initially bare Ge(100), with buckled dimers (p(2×2)), then modified (added HCl: 0.8 per nm²), recoil ejection of GeCl from the surface, kick along the outward normal to the group GeCl as a whole, which has 3 Ge-Ge bonds to the surface and whose Ge lies 2.04 Å below the highest atom, 1.28 nm² cell at 0 K; r2SCAN; pre-kick average length of its Ge-Ge surface bonds: 2.48 Å; intragroup Ge-Cl bond length before the kick: 2.20 Å; total QTAIM charge of the group prior to recoil: -0.10 e